* hydroxyl-terminated wurtzite ZnO(0001) with bridging OH at a surface density of 5.6 nm⁻², surface Zn atom (bonded to 4 O; 1.4 Å below the adsorbate-free surface's top heavy atom) beside intact adsorbed SiMe3(NMe2), surface concentration Γ = 0.92 nm⁻²: r²SCAN on r²SCAN+rVV10 geometries (remark: the slab has an unscreened polarization field; a bond of the surface opens) Bader charge of Zn (ground state) 1.28 e, Bader charge of Zn (with the core hole, counting its charge) 1.86 e